Relaxed structures from a DFT study of these cases:
- F on N's site with added H near the interface of Al2O3 on GaN(0001)
- F on N's site near the interface of Al2O3 on GaN(0001)

They can include metastable forms and reference structures, such as a clean host or a free molecule. Learned potentials proposed many of the starting structures, and made any amorphous part.

A periodic cell (Al52FGa75H4N74O79, charge +2), relaxed in r2SCAN:
285
Lattice="11.4785 0 0 -0.4415 11.47 0 -0.3313 -0.3754 23.6772" pbc="T T T"
N 7.858 5.497 0.04
N 0.792 10.095 0.033
N 8.735 2.459 0.103
N 2.527 4.001 0.063
N 10.943 4.786 0.102
N 6.537 0.175 0.223
N 0.334 1.691 0.181
N 4.752 6.261 0.162
N 6.961 8.554 0.15
N 3.906 9.37 0.177
N 1.682 7.065 0.274
N 10.035 7.834 0.292
N 9.151 10.892 0.279
Ga 5.158 1.485 0.655
Ga 2.158 2.191 0.677
Ga 10.467 3.008 0.744
Ga 7.35 3.736 0.657
Ga 4.312 4.463 0.728
Ga 1.214 5.216 0.745
Ga 2.544 10.632 0.721
Ga 8.296 0.735 0.834
Ga 9.57 6.001 0.781
Ga 6.56 6.749 0.755
Ga 3.507 7.582 0.77
Ga 0.32 8.378 0.792
Ga 5.672 9.834 0.805
Ga 10.959 11.345 0.779
Ga 8.676 9.091 0.871
N 5.183 1.442 2.657
N 2.109 2.203 2.663
N 10.501 2.974 2.709
N 7.394 3.729 2.669
N 4.304 4.49 2.706
N 1.223 5.252 2.735
N 9.612 6.015 2.746
N 6.53 6.787 2.727
N 2.538 10.622 2.701
N 10.952 11.376 2.733
N 8.287 0.692 2.768
N 3.449 7.567 2.751
N 0.346 8.337 2.771
N 8.722 9.092 2.804
N 5.647 9.857 2.752
Ga 1.675 7.044 3.096
Ga 6.508 0.191 3.349
Ga 3.435 0.94 3.323
Ga 0.351 1.701 3.339
Ga 5.642 3.211 3.317
Ga 2.557 3.964 3.334
Ga 7.837 5.493 3.343
Ga 4.775 6.259 3.331
Ga 3.873 9.376 3.343
Ga 8.722 2.484 3.351
Ga 10.925 4.744 3.362
Ga 10.04 7.798 3.366
Ga 6.952 8.57 3.386
Ga 0.797 10.13 3.38
Ga 9.175 10.889 3.383
N 6.517 0.187 5.304
N 3.427 0.927 5.291
N 0.348 1.702 5.307
N 8.733 2.467 5.314
N 5.638 3.226 5.285
N 2.546 3.981 5.306
N 10.935 4.752 5.327
N 7.855 5.509 5.302
N 4.758 6.278 5.295
F 1.669 7.038 5.336
N 10.056 7.798 5.328
N 6.953 8.582 5.336
N 3.86 9.364 5.305
N 0.788 10.111 5.334
N 9.185 10.879 5.338
Ga 5.189 1.449 5.947
Ga 4.324 4.486 5.937
Ga 11.373 -0.053 5.994
Ga 8.284 0.682 5.96
Ga 2.112 2.166 5.976
Ga 10.481 2.938 5.98
Ga 7.402 3.731 5.952
Ga 9.6 6.016 5.981
Ga 6.561 6.784 5.951
Ga 3.661 7.632 6.018
Ga 8.71 9.104 5.973
Ga 5.654 9.895 5.958
Ga 2.547 10.637 5.987
Ga 1.165 5.015 6.074
Ga 0.161 8.494 6.072
N -0.074 -0.1 7.942
N 8.293 0.663 7.908
N 5.173 1.446 7.888
N 2.095 2.198 7.929
N 10.518 2.95 7.934
N 7.414 3.735 7.896
N 4.312 4.507 7.869
N 9.605 6.016 7.918
N 6.537 6.809 7.887
N 3.422 7.568 7.889
N 0.344 8.309 7.941
N 8.765 9.084 7.916
N 5.627 9.876 7.897
N 2.53 10.625 7.922
N 1.215 5.253 7.957
Ga 5.64 3.224 8.512
Ga 4.779 6.28 8.512
Ga 6.974 8.614 8.526
Ga 6.512 0.202 8.563
Ga 3.427 0.932 8.595
Ga 0.346 1.666 8.643
Ga 8.733 2.444 8.551
Ga 2.589 3.96 8.572
Ga 10.878 4.738 8.611
Ga 7.835 5.518 8.571
Ga 1.675 7.051 8.582
Ga 10.042 7.777 8.616
Ga 3.865 9.379 8.563
Ga 0.794 10.1 8.643
Ga 9.191 10.877 8.589
N 5.631 3.251 10.429
N 4.779 6.319 10.415
N 6.987 8.664 10.447
N 6.486 0.247 10.5
N 3.398 0.922 10.538
N 8.742 2.448 10.479
N 2.601 3.973 10.509
N 7.813 5.531 10.522
N 1.696 7.027 10.541
N 10.068 7.75 10.546
N 3.852 9.371 10.481
N 9.218 10.883 10.525
N 0.345 1.632 10.625
N 10.875 4.74 10.561
N 0.8 10.015 10.583
Ga 1.224 5.214 11.019
Ga 7.393 3.714 11.059
Ga 4.382 4.552 11.085
Ga 6.512 6.867 11.087
Ga 3.489 7.586 11.099
Ga 8.769 9.111 11.109
Ga 5.635 9.923 11.074
Ga 8.278 0.665 11.187
Ga 5.147 1.518 11.177
Ga 2.123 2.206 11.217
Ga 10.473 2.92 11.161
Ga 2.538 10.61 11.223
Ga 9.531 6.018 11.296
Ga 0.337 8.234 11.269
Ga -0.515 11.269 11.317
H 8.309 0.596 12.718
O 1.107 5.038 12.839
O 6.588 7.395 12.839
O 4.78 1.946 12.94
O 7.319 3.362 12.872
O 4.788 4.785 12.911
O 3.884 7.509 12.889
O 9.079 8.963 12.927
O 5.328 10.006 12.878
O 1.833 2.458 13.041
O 10.395 3.009 13.083
O 9.035 6.131 13.136
O -0.247 10.713 13.1
O 2.553 10.831 13.089
O 0.231 7.851 13.155
Al 8.144 7.677 13.68
Al 5.606 3.309 13.75
Al 0.51 3.6 13.801
Al 5.298 8.395 13.818
Al 8.725 2.906 13.897
Al 4.04 6.068 13.922
Al 4.159 10.911 13.949
Al 0.848 6.386 13.951
Al 10.571 9.206 14.088
Al 1.135 11.134 14.323
Al 2.849 2.398 14.519
O 8.66 1.33 14.748
O -0.28 5.232 14.828
O 2.441 6.195 14.758
Al 9.348 5.737 14.92
O 6.967 8.632 14.857
O 5.545 0.482 15.008
O 4.122 3.604 14.985
O 4.252 9.432 14.974
O 5.087 6.867 15.064
O 9.649 7.627 15.1
O 3.061 0.735 15.201
O 0.431 0.777 15.201
O 6.661 2.983 15.221
O 8.979 4.024 15.188
O 0.709 9.606 15.228
O 9.444 10.254 15.225
Al 10.153 0.512 15.382
O 1.37 3.144 15.354
Al 7.033 1.179 15.593
O 7.538 5.955 15.652
Al 7.96 9.652 15.949
Al 6.505 7.327 16.133
Al 7.459 4.233 16.285
Al 4.51 0.849 16.497
Al 2.439 6.51 16.501
Al 0.632 2.001 16.643
Al -0.136 5.101 16.635
O 7.256 11.105 16.566
Al 4.334 3.971 16.717
Al 4.081 9.175 16.664
O 10.327 1.493 16.834
O 0.746 6.569 16.848
O 2.611 8.226 16.853
Al 0.972 9.058 16.884
O 9.743 5.833 16.969
Al 9.615 7.617 17.023
O 7.968 8.281 17.088
O 6.148 1.456 17.207
O 3.806 2.373 17.265
O 5.911 4.539 17.353
O 3.211 5.215 17.416
O 5.333 8.066 17.355
O 10.757 8.909 17.435
O 0.045 3.603 17.518
O 3.983 10.767 17.465
O 8.494 3.835 17.776
Al 9.525 2.46 18.036
Al 7.133 0.374 18.083
O 1.517 1.417 18.133
O 1.55 9.849 18.468
Al 9.055 5.369 18.702
O 8.483 1.186 18.768
Al 3.276 2.316 18.947
O 9.691 7.222 19.014
Al 5.069 7.682 19.064
Al 10.269 9.319 19.11
Al 1.532 -0.022 19.196
Al 5.883 4.639 19.177
O 5.903 10.798 19.257
O -0.631 11.035 19.299
Al 0.307 3.472 19.381
O 2.137 3.68 19.383
Al 2.918 5.329 19.37
O 4.64 6.015 19.427
O 1.655 6.646 19.446
O 3.745 8.817 19.445
O 8.683 10.129 19.377
Al 4.091 10.659 19.359
O 10.551 2.209 19.493
O 10.688 4.957 19.494
O 3.39 0.605 19.604
Al 1.937 8.45 19.645
Al 9.861 0.509 19.681
O 4.802 3.272 19.658
O 7.519 5.214 19.703
Al -0.205 6.676 19.827
O 6.495 8.096 19.943
Al 7.109 9.69 19.866
O 0.105 8.516 20.084
O 1.576 -0.281 21.136
O 6.72 2.07 21.345
O 0.526 3.606 21.317
O 3.028 5.153 21.307
O 3.98 10.63 21.33
O 9.327 0.637 21.417
Al 5.232 2.935 21.524
O 5.798 4.763 21.539
O 2.031 8.642 21.476
O 3.41 2.286 21.558
O 8.944 3.857 21.577
Al 7.59 5.13 21.629
O 10.792 6.332 21.576
O 7.233 9.76 21.641
Al 3.163 0.46 21.657
O 8.015 6.916 21.731
Al 0.468 9.592 21.745
Al 2.233 3.64 21.829
O 4.829 7.641 21.752
O 10.023 9.265 21.755
Al 8.338 2.131 21.885
Al 10.594 4.522 21.872
Al 6.628 8.069 21.877
Al 4.477 5.895 21.962
Al 3.663 9.006 21.985
Al 9.619 7.53 22.133
Al 8.759 10.481 22.13
H -0.02 1.294 22.836
H 6.24 -0.227 22.878
H 1.344 6.72 22.929
N 3.09 0.511 23.647
N 5.259 2.864 23.651

A periodic cell (Al52FGa75H4N74O79, charge +1, net moment 1 μB), relaxed in r2SCAN:
285
Lattice="11.4785 0 0 -0.4415 11.47 0 -0.3313 -0.3754 23.6772" pbc="T T T"
N 7.863 5.498 0.036
N 0.794 10.104 0.023
N 8.741 2.462 0.104
N 2.529 4.006 0.07
N 10.95 4.79 0.108
N 6.963 8.557 0.146
N 6.542 0.181 0.225
N 0.337 1.696 0.183
N 4.758 6.262 0.152
N 3.911 9.379 0.172
N 1.686 7.07 0.26
N 10.035 7.836 0.279
N 9.155 10.894 0.279
Ga 5.16 1.489 0.665
Ga 2.16 2.195 0.692
Ga 7.355 3.74 0.665
Ga 4.314 4.468 0.737
Ga 2.546 10.634 0.729
Ga 8.301 0.739 0.841
Ga 10.472 3.013 0.757
Ga 1.219 5.228 0.764
Ga 9.576 6.005 0.789
Ga 6.563 6.752 0.758
Ga 3.513 7.586 0.765
Ga 0.322 8.383 0.784
Ga 5.675 9.839 0.811
Ga 10.963 11.349 0.785
Ga 8.681 9.092 0.874
N 5.185 1.447 2.66
N 2.111 2.208 2.668
N 10.505 2.981 2.713
N 7.397 3.732 2.671
N 4.304 4.493 2.708
N 1.229 5.266 2.738
N 9.618 6.018 2.747
N 6.536 6.79 2.725
N 3.466 7.577 2.721
N 0.34 8.353 2.736
N 2.54 10.624 2.705
N 10.953 11.383 2.733
N 8.291 0.698 2.77
N 8.725 9.096 2.802
N 5.655 9.864 2.752
Ga 1.684 7.07 3.116
Ga 3.434 0.943 3.336
Ga 5.642 3.218 3.328
Ga 4.774 6.267 3.332
Ga 6.512 0.196 3.358
Ga 0.352 1.706 3.352
Ga 8.728 2.489 3.364
Ga 2.555 3.972 3.363
Ga 10.936 4.75 3.39
Ga 7.844 5.498 3.352
Ga 10.05 7.803 3.366
Ga 6.957 8.572 3.392
Ga 3.881 9.376 3.356
Ga 0.794 10.131 3.391
Ga 9.179 10.891 3.39
F 1.805 7.588 5.072
N 6.524 0.195 5.309
N 3.427 0.926 5.298
N 0.343 1.701 5.314
N 8.734 2.466 5.321
N 5.64 3.23 5.291
N 2.541 3.953 5.319
N 10.928 4.726 5.341
N 7.859 5.512 5.307
N 4.761 6.28 5.293
N 10.062 7.799 5.325
N 6.962 8.584 5.339
N 3.898 9.383 5.316
N 0.772 10.14 5.344
N 9.182 10.879 5.342
Ga 5.186 1.451 5.948
Ga 4.303 4.487 5.935
Ga 6.557 6.785 5.949
Ga 11.374 -0.051 5.999
Ga 8.288 0.685 5.964
Ga 2.104 2.176 5.982
Ga 10.493 2.947 5.989
Ga 7.405 3.733 5.954
Ga 9.62 6.008 5.977
Ga 3.627 7.628 6.003
Ga 8.724 9.098 5.972
Ga 5.663 9.899 5.962
Ga 2.55 10.633 5.981
Ga 1.205 5.179 6.058
Ga 0.205 8.464 6.052
N 8.291 0.657 7.914
N 5.173 1.442 7.894
N 2.095 2.18 7.94
N 10.511 2.935 7.947
N 7.413 3.73 7.902
N 4.307 4.5 7.874
N 9.606 6.009 7.922
N 6.535 6.804 7.889
N 3.42 7.565 7.893
N 0.348 8.304 7.943
N 8.767 9.078 7.919
N 5.631 9.873 7.904
N 2.532 10.617 7.923
N -0.076 -0.105 7.952
N 1.203 5.208 8.026
Ga 5.636 3.223 8.511
Ga 4.772 6.276 8.505
Ga 6.976 8.608 8.522
Ga 6.511 0.198 8.563
Ga 3.426 0.922 8.593
Ga 0.346 1.66 8.646
Ga 8.731 2.437 8.553
Ga 2.58 3.945 8.576
Ga 10.88 4.723 8.616
Ga 7.837 5.516 8.566
Ga 1.669 7.021 8.569
Ga 10.05 7.769 8.606
Ga 3.865 9.368 8.557
Ga 0.795 10.089 8.636
Ga 9.191 10.871 8.587
N 5.632 3.246 10.432
N 4.777 6.312 10.415
N 6.988 8.658 10.448
N 6.485 0.241 10.504
N 3.399 0.914 10.543
N 8.738 2.44 10.486
N 2.607 3.959 10.526
N 7.81 5.527 10.523
N 1.695 7.02 10.547
N 10.068 7.744 10.546
N 3.852 9.365 10.484
N 9.216 10.877 10.528
N 0.345 1.626 10.636
N 10.864 4.732 10.578
N 0.801 10.01 10.585
Ga 1.222 5.203 11.007
Ga 7.392 3.71 11.057
Ga 4.38 4.546 11.085
Ga 6.508 6.862 11.08
Ga 3.484 7.577 11.094
Ga 8.771 9.103 11.102
Ga 5.634 9.915 11.069
Ga 8.276 0.658 11.188
Ga 5.147 1.514 11.176
Ga 2.125 2.199 11.223
Ga 10.47 2.914 11.162
Ga 2.539 10.604 11.219
Ga 9.528 6.011 11.293
Ga 0.339 8.227 11.261
Ga -0.515 11.263 11.31
H 8.306 0.589 12.719
O 1.108 5.028 12.839
O 6.581 7.39 12.837
O 4.789 1.938 12.945
O 7.319 3.363 12.877
O 4.785 4.781 12.917
O 3.877 7.503 12.891
O 9.075 8.96 12.925
O 5.33 9.998 12.879
O 1.831 2.447 13.054
O 10.394 2.999 13.091
O 9.027 6.13 13.14
O -0.249 10.707 13.099
O 2.555 10.834 13.094
O 0.228 7.85 13.159
Al 5.605 3.307 13.749
Al 8.138 7.674 13.672
Al 0.509 3.592 13.799
Al 5.291 8.385 13.813
Al 8.726 2.904 13.896
Al 4.03 6.063 13.923
Al 0.843 6.378 13.941
Al 4.164 10.902 13.943
Al 10.569 9.2 14.079
Al 1.132 11.139 14.312
Al 2.841 2.402 14.534
O 8.653 1.33 14.752
O -0.287 5.234 14.827
O 2.43 6.197 14.764
Al 9.342 5.737 14.919
O 6.964 8.625 14.857
O 5.538 0.474 15.012
O 4.117 3.604 14.991
O 4.247 9.424 14.973
O 5.082 6.861 15.065
O 9.651 7.626 15.103
O 3.048 0.743 15.217
O 0.42 0.783 15.184
O 6.653 2.981 15.228
O 8.978 4.02 15.191
O 0.711 9.621 15.231
O 9.441 10.247 15.221
Al 10.145 0.504 15.374
O 1.359 3.15 15.365
Al 7.025 1.176 15.594
O 7.531 5.948 15.652
Al 7.957 9.646 15.947
Al 6.501 7.322 16.13
Al 7.46 4.227 16.29
Al 4.501 0.845 16.499
Al 2.424 6.499 16.511
Al 0.622 1.983 16.639
Al -0.154 5.074 16.632
O 7.253 11.1 16.564
Al 4.341 3.97 16.721
Al 4.071 9.165 16.663
O 10.323 1.456 16.842
O 0.745 6.514 16.895
O 2.591 8.222 16.853
Al 0.976 9.097 16.889
O 9.733 5.83 16.965
Al 9.62 7.615 17.021
O 7.97 8.276 17.086
O 6.144 1.448 17.209
O 3.809 2.374 17.271
O 5.917 4.534 17.363
O 3.225 5.218 17.419
O 5.327 8.06 17.352
O 10.766 8.907 17.435
O -0.002 3.569 17.515
O 3.977 10.759 17.461
O 8.498 3.827 17.777
Al 9.548 2.463 18.031
Al 7.14 0.375 18.082
O 1.51 1.407 18.123
O 1.556 9.861 18.473
Al 9.058 5.366 18.698
O 8.487 1.193 18.765
Al 3.287 2.323 18.956
O 9.696 7.227 19.009
Al 5.069 7.683 19.065
Al 10.266 9.311 19.113
Al 1.529 -0.016 19.203
Al 5.888 4.64 19.189
O 5.903 10.801 19.254
O -0.632 11.027 19.307
Al 0.307 3.471 19.383
O 2.132 3.681 19.36
Al 2.923 5.326 19.37
O 4.645 6.016 19.431
O 3.746 8.819 19.436
O 8.679 10.128 19.36
Al 4.09 10.662 19.357
O 10.557 2.203 19.503
O 10.698 4.96 19.471
O 1.669 6.648 19.457
O 3.392 0.611 19.599
Al 1.941 8.452 19.646
Al 9.86 0.507 19.679
O 4.803 3.274 19.663
O 7.528 5.215 19.702
Al -0.197 6.673 19.817
O 6.497 8.098 19.938
Al 7.109 9.693 19.863
O 0.112 8.513 20.079
O 1.578 -0.272 21.135
O 6.726 2.078 21.343
O 0.532 3.617 21.313
O 3.036 5.144 21.302
O 3.98 10.635 21.323
O 9.323 0.634 21.414
Al 5.236 2.938 21.539
O 5.805 4.766 21.529
O 2.036 8.655 21.471
O 3.408 2.29 21.555
O 8.954 3.858 21.575
Al 7.598 5.131 21.636
O 10.789 6.328 21.563
O 7.235 9.762 21.636
Al 3.165 0.465 21.667
O 8.015 6.92 21.723
O 4.829 7.646 21.744
O 10.022 9.267 21.74
Al 0.471 9.6 21.747
Al 2.234 3.643 21.849
Al 8.343 2.133 21.889
Al 10.601 4.523 21.89
Al 6.629 8.072 21.88
Al 4.481 5.896 21.96
Al 3.666 9.013 21.988
Al 9.621 7.53 22.126
Al 8.76 10.482 22.134
H -0.016 1.3 22.839
H 6.245 -0.22 22.88
H 1.348 6.715 22.914
N 3.093 0.516 23.649
N 5.261 2.868 23.649

A periodic cell (Al52FGa75H4N74O79), relaxed in r2SCAN:
285
Lattice="11.4785 0 0 -0.4415 11.47 0 -0.3313 -0.3754 23.6772" pbc="T T T"
N 7.869 5.492 0.026
N 0.799 10.102 0.018
N 8.747 2.458 0.106
N 2.533 4 0.07
N 10.954 4.782 0.104
N 4.776 6.25 0.119
N 6.969 8.557 0.14
N 6.55 0.183 0.227
N 0.344 1.688 0.198
N 1.694 7.066 0.234
N 3.923 9.393 0.151
N 10.037 7.83 0.266
N 9.165 10.89 0.283
Ga 5.164 1.486 0.677
Ga 2.164 2.196 0.715
Ga 7.359 3.735 0.671
Ga 4.318 4.47 0.739
Ga 3.536 7.588 0.717
Ga 2.55 10.628 0.743
Ga 10.479 3.007 0.77
Ga 1.223 5.225 0.761
Ga 9.581 6 0.791
Ga 6.57 6.75 0.754
Ga 0.325 8.378 0.776
Ga 5.683 9.839 0.814
Ga 10.974 11.339 0.809
Ga 8.311 0.735 0.851
Ga 8.688 9.085 0.879
N 3.513 7.582 2.635
N 5.182 1.445 2.667
N 2.113 2.216 2.685
N 10.511 2.973 2.72
N 7.394 3.726 2.671
N 4.301 4.498 2.706
N 1.227 5.267 2.721
N 9.617 6.008 2.739
N 6.547 6.79 2.717
N 0.341 8.335 2.712
N 5.669 9.868 2.749
N 2.54 10.613 2.715
N 8.301 0.695 2.775
N 8.735 9.09 2.8
N 10.969 11.363 2.752
Ga 1.72 7.069 3.049
Ga 5.633 3.221 3.336
Ga 4.779 6.278 3.323
Ga 6.518 0.198 3.367
Ga 3.427 0.938 3.353
Ga 0.356 1.692 3.372
Ga 8.731 2.487 3.375
Ga 2.544 3.992 3.392
Ga 10.938 4.747 3.408
Ga 7.845 5.494 3.354
Ga 10.058 7.791 3.385
Ga 6.967 8.574 3.401
Ga 3.894 9.367 3.36
Ga 0.8 10.086 3.437
Ga 9.188 10.882 3.404
F 2.134 7.727 4.792
N 6.532 0.22 5.314
N 3.398 0.947 5.311
N 0.341 1.664 5.328
N 8.725 2.467 5.328
N 5.609 3.24 5.296
N 2.475 4.061 5.343
N 10.892 4.704 5.344
N 7.829 5.502 5.305
N 4.765 6.301 5.288
N 10.023 7.783 5.328
N 6.969 8.594 5.346
N 3.948 9.435 5.325
N 0.772 10.003 5.383
N 9.186 10.876 5.351
Ga 4.267 4.516 5.932
Ga 6.552 6.794 5.947
Ga 8.299 0.688 5.969
Ga 5.167 1.455 5.95
Ga 2.079 2.243 5.98
Ga 10.5 2.939 5.99
Ga 7.385 3.728 5.954
Ga 9.59 5.995 5.966
Ga 3.654 7.67 6.002
Ga 8.752 9.088 5.978
Ga 5.688 9.924 5.971
Ga 2.526 10.621 5.977
Ga -0.513 11.338 6.002
Ga 1.111 5.453 6.053
Ga 0.33 8.112 6.054
N 8.287 0.662 7.922
N 5.166 1.448 7.898
N 2.087 2.195 7.942
N 7.401 3.733 7.905
N 4.297 4.512 7.876
N 9.592 6.011 7.923
N 6.528 6.811 7.893
N 3.415 7.578 7.896
N 8.759 9.082 7.93
N 5.633 9.885 7.917
N 2.525 10.625 7.929
N -0.08 -0.103 7.959
N 10.503 2.938 7.952
N 0.328 8.311 8.005
N 1.191 5.225 8.056
Ga 5.621 3.233 8.507
Ga 4.762 6.288 8.502
Ga 6.974 8.614 8.523
Ga 6.506 0.208 8.567
Ga 3.412 0.93 8.584
Ga 0.34 1.663 8.635
Ga 8.726 2.444 8.55
Ga 2.556 3.967 8.562
Ga 10.88 4.73 8.609
Ga 7.83 5.521 8.563
Ga 1.653 7.034 8.59
Ga 10.046 7.774 8.611
Ga 3.859 9.379 8.556
Ga 0.782 10.08 8.626
Ga 9.19 10.873 8.585
N 5.623 3.253 10.434
N 4.771 6.321 10.418
N 6.478 0.25 10.513
N 3.393 0.921 10.543
N 8.729 2.446 10.489
N 2.601 3.965 10.527
N 7.802 5.53 10.526
N 6.982 8.662 10.454
N 3.848 9.372 10.49
N 9.209 10.882 10.533
N 0.339 1.632 10.635
N 10.855 4.736 10.584
N 1.696 7.027 10.579
N 10.056 7.744 10.561
N 0.797 10.019 10.592
Ga 1.215 5.208 11.001
Ga 7.383 3.715 11.054
Ga 4.369 4.553 11.079
Ga 6.502 6.866 11.078
Ga 3.48 7.585 11.101
Ga 8.766 9.107 11.103
Ga 5.629 9.921 11.066
Ga 8.272 0.664 11.186
Ga 5.136 1.523 11.176
Ga 2.117 2.207 11.214
Ga 10.465 2.919 11.154
Ga 2.531 10.612 11.215
Ga 9.521 6.012 11.291
Ga 0.333 8.234 11.257
Ga -0.518 11.269 11.304
H 8.303 0.604 12.72
O 1.103 5.026 12.84
O 6.578 7.385 12.841
O 7.313 3.37 12.881
O 4.779 4.788 12.917
O 3.877 7.506 12.9
O 9.066 8.967 12.933
O 5.334 9.992 12.882
O 4.779 1.951 12.951
O 1.827 2.446 13.055
O 10.39 2.997 13.093
O 9.019 6.131 13.146
O -0.256 10.712 13.101
O 2.557 10.841 13.1
O 0.219 7.858 13.171
Al 5.602 3.32 13.745
Al 8.134 7.674 13.67
Al 0.506 3.589 13.792
Al 5.291 8.378 13.812
Al 8.725 2.905 13.889
Al 4.021 6.062 13.928
Al 0.834 6.379 13.934
Al 4.167 10.888 13.939
Al 10.566 9.205 14.073
Al 1.128 11.152 14.305
Al 2.843 2.412 14.53
O 8.645 1.334 14.755
O -0.297 5.24 14.827
O 2.419 6.203 14.769
Al 9.334 5.738 14.919
O 6.96 8.62 14.862
O 5.527 0.472 15.01
O 4.11 3.622 14.994
O 4.245 9.418 14.976
O 5.077 6.854 15.071
O 9.645 7.626 15.109
O 0.409 0.796 15.167
O 3.034 0.759 15.229
O 6.638 2.983 15.233
O 8.972 4.017 15.191
O 0.714 9.641 15.236
O 9.439 10.246 15.224
Al 10.138 0.503 15.366
O 1.353 3.159 15.367
Al 7.015 1.177 15.591
O 7.525 5.943 15.66
Al 7.956 9.641 15.948
Al 6.497 7.317 16.133
Al 7.458 4.222 16.295
Al 4.491 0.845 16.497
Al 2.413 6.494 16.516
Al 0.619 1.973 16.629
Al -0.164 5.056 16.627
O 7.247 11.096 16.559
Al 4.348 3.974 16.724
Al 4.065 9.158 16.665
O 10.321 1.429 16.846
O 0.745 6.475 16.927
O 2.577 8.22 16.855
Al 0.978 9.125 16.892
O 9.727 5.826 16.964
Al 9.621 7.613 17.022
O 7.969 8.274 17.09
O 6.14 1.443 17.208
O 3.812 2.379 17.272
O 5.922 4.532 17.377
O 3.238 5.226 17.422
O 5.322 8.056 17.354
O 10.773 8.904 17.436
O -0.033 3.546 17.508
O 3.972 10.757 17.457
O 8.501 3.819 17.776
Al 9.564 2.462 18.026
Al 7.145 0.376 18.078
O 1.502 1.399 18.111
O 1.559 9.87 18.476
Al 9.062 5.361 18.693
O 8.49 1.195 18.762
Al 3.3 2.327 18.959
O 9.7 7.227 19.006
Al 5.072 7.683 19.069
Al 10.268 9.306 19.117
Al 1.53 -0.009 19.206
Al 5.895 4.637 19.207
O 5.904 10.802 19.249
O 2.131 3.68 19.338
O 8.679 10.128 19.345
O -0.63 11.022 19.314
Al 0.309 3.465 19.381
Al 2.925 5.323 19.367
O 4.649 6.017 19.442
O 3.748 8.823 19.431
Al 4.089 10.668 19.352
O 10.563 2.196 19.506
O 10.707 4.958 19.455
O 1.679 6.649 19.464
O 3.39 0.615 19.588
Al 1.943 8.454 19.644
Al 9.859 0.503 19.676
O 4.806 3.268 19.664
O 7.54 5.214 19.7
Al -0.189 6.669 19.807
O 6.503 8.101 19.932
Al 7.112 9.696 19.861
O 0.117 8.508 20.074
O 1.581 -0.265 21.136
O 6.732 2.071 21.34
O 0.54 3.618 21.306
O 3.043 5.131 21.292
O 3.983 10.645 21.311
O 9.326 0.629 21.411
Al 5.243 2.929 21.549
O 5.817 4.756 21.505
O 2.042 8.666 21.463
O 3.409 2.286 21.551
O 8.962 3.851 21.568
Al 7.609 5.128 21.64
O 10.789 6.32 21.551
O 7.244 9.764 21.632
Al 3.164 0.465 21.681
O 8.017 6.918 21.714
O 4.833 7.648 21.729
O 10.024 9.265 21.728
Al 0.476 9.604 21.75
Al 8.349 2.129 21.894
Al 2.238 3.638 21.859
Al 10.607 4.516 21.895
Al 4.493 5.891 21.933
Al 6.635 8.073 21.881
Al 3.675 9.023 21.977
Al 9.624 7.526 22.119
Al 8.767 10.48 22.142
H 6.253 -0.211 22.883
H -0.005 1.286 22.854
H 1.339 6.703 22.889
N 5.265 2.864 23.645
N 3.095 0.515 23.657
